DFT results

Within B2GP-PLYP-D3(BJ)//ωB97X-D3(BJ), the gas-phase ion-pair formation e⁻ + GeMeI → GeMe⁺ + I⁻ + e⁻ (remark: not checked against measurements) is found to have a thermochemical onset at 0 K of 6.97 eV. Within r²SCAN+rVV10, the etch step (*Si)2SiF2 + HF(g) + HF(g) → (*Si)SiF3 + *SiH + HF(g) (HF breaking the Si-Si back bond, with a second HF as the proton's relay; once the site has reacted with 1 HF) on Si(100)-(2×1) surface with every surface dimer terminated by one H per atom (periodic surface cell, 1.18 nm² in area) (remark: other bonds change too) is found to have a ΔE_ZPE for the barrier measured from the adsorbed state of -0.17 eV, a zero-point vibrational energy correction to the TS energy, with separated reactants as the zero of energy of -0.03 eV and a ZPVE correction to ΔE_rxn (separated products relative to separated reactants) of 0.03 eV. The reaction Si-N + HF → Si-F + H-N of one molecule with one Si-N bond in amorphous SiBCN containing 8 atomic percent hydrogen (modeled as Si28B24N54C8H10) (for one 1.74 Å Si–N linkage taken as typical, its attacked Si having 4 bonds to N and its outgoing N having 1 to B and 2 to Si, at 116° and 121° to the linkage) was studied in PBE0-D3(BJ) on r²SCAN+rVV10 geometries (remark: the glass is a bond-switching model; this glass's gap and easiest reactions may be those of defects; the attacked bond doesn't fully break), where its computed Γ-point band gap of the cell at the transition state equals 4.21 eV and its computed cell bandgap at the Γ point after the reaction equals 4.15 eV. Within scalar-relativistic r²SCAN, an isolated system of one neutral bromine atom and one neutral indium atom (screened-to-unscreened ratio of the internuclear potential, for the lowest state found) (remark: not checked against measurements) is found to have a ratio of the interatomic potential to the unscreened nuclear Coulomb repulsion at 0.7 Å of 0.0241, a ratio of the interatomic potential to the unscreened nuclear Coulomb repulsion at 0.8 Å of 0.0168, a ratio of the interatomic potential to the unscreened nuclear Coulomb repulsion at 0.9 Å of 0.0116, a ratio of the interatomic potential to the unscreened nuclear Coulomb repulsion at 1 Å of 0.00797, a ratio of the interatomic potential to the unscreened nuclear Coulomb repulsion at 1.1 Å of 0.00557 and a ratio of the interatomic potential to the unscreened nuclear Coulomb repulsion at 1.2 Å of 0.00394. Within r²SCAN, a Ga atom (bonded to 4 O; 2.87 Å from the defect) at interstitial H (charge +1; as a hydroxyl; nearest metals Zn at 2.5 Å, In at 2.6 Å, In at 2.6 Å, In at 2.7 Å and Ga at 2.9 Å) in low-density non-crystalline InGaZnO4 (mass density 5.53 g/cm³) (remark: not checked against measurements; a learned potential made the glass; without the cell's charged background, about 0.2 eV higher per unit of positive charge; with the core hole its sign may differ) is found to have a Ga 1s binding energy shift without final-state effects, relative to the Ga average in the defect-free film of -0.19 eV and an initial-state Ga 1s core-level binding energy shift relative to the same atom in the defect-free structure of 0.27 eV. Within r²SCAN, an O atom (bonded to 2 In and 2 Zn at 1.99 to 2.17 Å) in In-Ga-Zn oxide (amorphous, 5:1:3 metal atomic ratio) (pristine, quenched model 1) (remark: such values missed their lab check; a learned potential made the glass) is found to have a ¹⁷O QCC (C_Q) of -4.07 MHz and a quadrupole asymmetry parameter η of 0.75. Si-site-doped SiGe (F-43m) with 8.7×10²⁰ B atoms per cm³ (3.7% of that sublattice) (ordered alloy, periodically repeated neutral dopants, lattice constants fixed at the undoped r2SCAN values, no SOC) was studied in HSE06 on r²SCAN geometries (remark: this method missed its lab check), where its computed E_g(charged) − E_g(neutral) for the undoped host with as many holes in jellium equals -0.012 eV, its hole optical mass in the jellium-doped pure host at equal carrier density equals 0.326 m0 and its bare plasma frequency ω_p of the pristine host at equal hole density in a uniform neutralising background equals 1.92 eV. Within r²SCAN-D4//PBE0-D3(BJ), the gas-phase reaction TeH(hmds) → TeH + hmds (hmds: bis(trimethylsilyl)amido) (remark: not checked against measurements; spin-orbit coupling is treated only roughly) is found to have a bond dissociation enthalpy at 298 K of 203.7 kJ mol⁻¹. Within r²SCAN+rVV10, a surface Ti atom (bonded to 5 N, and to C of the adsorbate; 0.1 Å below the adsorbate-free surface's top heavy atom) beside reacted SiMe3Cl (split into C3H9Si (on N and Ti) and Cl (on Ti)) on bare TiN(100) (coverage 0.86 per nm²) (remark: other products may be lower) is found to have a smallest bond length d(Ti–N) of 2.02 Å, a maximum Ti–N bond length of 2.25 Å and a bond length between surface Ti and adsorbate C of 2.75 Å. Within LDA, La-substituted polar orthorhombic Hf0.5Zr0.5O2 with La on 6.25% of cation sites and 1.56% of the O sites vacant to compensate it ((111) film, -3% biaxial strain, Hf15Zr15La2O63 SQS cell, single domain, axis 1 = long axis, axis 3 ∥ P (fluorite reference)) (remark: not checked against measurements) is found to have a piezoelectric strain coefficient d33,f of a clamped thin film, normal to the film plane of -9.33 pm/V. a single Mo adatom on the Ru(0001) surface whose outermost layer is one-quarter Pb was studied in PBEsol (remark: the adatom is metastable, as it's lower once it enters or rearranges the surface; the added element's arrangement is assumed), where its place-exchange energy with a surface atom equals -2.181 eV. Within DD-PBE0, interstitial oxygen in amorphous indium gallium zinc oxide (In:Ga:Zn = 4:1:1) (site that forms a peroxide in charge state 0, with O–In bond lengths of 2.15 and 2.37 Å for one O and 2.15, 2.28 and 2.38 Å for the other) (remark: a learned potential made the glass; not checked against measurements, and a related check on crystals missed; a single hole may be bound too weakly; one site in one model) is found to have an effective correlation energy U_eff of -0.99 eV. the reactant complex of the gas-phase insertion RuCl2(CO)3 + SiH2 → Ru(SiH2Cl)Cl(CO)3 (singlet) was studied in ωB97X-D3(BJ), where its scissile Ru–Cl bond distance equals 2.43 Å, its ruthenium-chlorine bond order from Mayer analysis for the bond that the reaction breaks equals 0.52, its Ru-Si bond distance (bond that forms during the reaction) equals 2.82 Å, its Mayer bond index of the Ru-Si bond that the reaction creates equals 0.29, its Si-Cl bond distance (bond that forms during the reaction) equals 2.23 Å and its Mayer bond index of the Si-Cl bond that the reaction creates equals 0.76. Within ωB97M-V//ωB97X-D3(BJ), the gas-phase dissociative electron attachment e⁻ + GeMe2(iPr) → GeMe2⁻ + iPr (remark: not checked against measurements) is found to have a thermochemical onset at 0 K of 1.24 eV. Within PBEsol, tetragonal (P42/nmc) ZrO2 with Y on 12.5% of the cation sites and Mo on 6.25% of the cation sites (stress-free, one quasi-random Zr26Y4Mo2O64 cell) (remark: the same calculation in r2SCAN+rVV10 missed its lab check; the tetragonal cell is distorted, and is tetragonal only on average) is found to have a ⟨ε^S⟩, static relative permittivity of 36.8, a lowest principal static κ at fixed strain of 25.8, a middle eigenvalue of the static dielectric tensor at fixed strain of 39.1 and a largest principal static ε_r at constant strain of 45.5. Within LAK on r²SCAN geometries, ZnO (P63mc) at a doping level of 2.6×10²¹ cm⁻³ (6.25% substitution of O by H) (neutral dopants in a periodic supercell, lattice constants fixed at the undoped r2SCAN values, 3m site symmetry, without SOC) (remark: not checked against measurements; another form is close in energy, and other methods may prefer it) is found to have a height of the Fermi level above the conduction band bottom in the undoped crystal with the same free-electron density and a uniform neutralising background of 1.746 eV. Within ωB97M-V//ωB97X-D3(BJ), gaseous Nb(OMe)3 (name: trimethoxoniobium) is found to have a spin multiplicity of the lowest electronic state of 1. Trimethoxy(phenyl)silane adsorbed on bare Cu(111) (1.48 nm² cell) was studied in rev-vdW-DF2//r²SCAN+rVV10 (remark: this method missed its lab check on desorption), where its molecular adsorption energy (negative if bound) equals -0.85 eV. the dissociation of adsorbed OOH into adsorbed OH and O on W(110) was studied in optB88-vdW//rev-vdW-DF2 (remark: not checked against measurements), where its reaction energy with each species adsorbed separately equals -5.46 eV. interstitial H in amorphous In-Ga oxide (In:Ga = 1:5) (mean over sites) was studied in HSE06 (remark: a learned potential made the glass; not checked against measurements; some of its traps are shallow in r2SCAN, and may ionise in a larger cell), where its energy of a hydroxyl with two nearby trapped electrons relative to the hydride in charge state -1 equals -0.30 eV. A Co interstitial in cubic perovskite strontium titanate was studied in HSE06 (remark: a lower state may be missing; less sure for a partly filled d or f shell; the host's gap is unsure; this method missed its lab check), where its ε(3+/2+) − E_v equals 1.45 eV, its E_c − ε(3+/2+) equals 1.88 eV, its ε(2+/+) − E_v equals 2.91 eV and its E_c − ε(2+/+) equals 0.42 eV. CH3C(CH3)NCCH2_ads → CH3C(CH2)NCCH2_ads + H_ads on silicon-terminated CoSi2(111) was studied in rev-vdW-DF2 (remark: this method missed its lab check), where its forward barrier E_a,fwd, referenced to the adsorbed reactant equals 0.80 eV. an isolated system of one neutral hydrogen atom and one neutral antimony atom (lowest state identified, spin-unrestricted SCF) was studied in scalar-relativistic r²SCAN, where its net number of unpaired electrons at 0.6 Å equals 2, its net number of unpaired electrons at 0.7 Å equals 2, its net number of unpaired electrons at 0.8 Å equals 2, its net number of unpaired electrons at 0.9 Å equals 2, its net number of unpaired electrons at 1 Å equals 2 and its net number of unpaired electrons at 1.1 Å equals 2. Within r²SCAN+rVV10, a 3-layer stack of WSi2N4 in AbBcBbA CaAbAaC AbBcBbA stacking (sites lettered from the bottom, anions in capitals) (remark: not checked against measurements) is found to have an atom-averaged electrostatic potential of layer 2 minus that of layer 1 (counting from the bottom) of -125.5 mV, a sheet density of electrons donated by layer 1 to layer 2 above of 2.70 ×10¹² cm⁻², an atom-averaged electrostatic potential of layer 3 minus that of layer 2 (counting from the bottom) of 125.5 mV and a sheet density of electrons donated by layer 2 to layer 3 above of -2.70 ×10¹² cm⁻².